InGaZnO4 (amorphous, quench rate = 3 K/ps), Ga atom (with a share of the trapped electrons; neighbours O at 1.85, 1.91 and 1.95 Å; nearest metal Ga at 2.37 Å; 1.92 Å from the defect) at an O vacancy (charge 0; the missing O was bonded to 3 Ga; nearest metals Ga at 1.7 Å, Ga at 1.9 Å, Ga at 2.4 Å, Ga at 2.8 Å and Zn at 3.3 Å) | LAK on r²SCAN geometries (remark: such values missed their lab check; a learned potential made the glass) | ⁷¹Ga C_Q -34.7 MHz | asymmetry parameter η of the electric field gradient tensor 0.23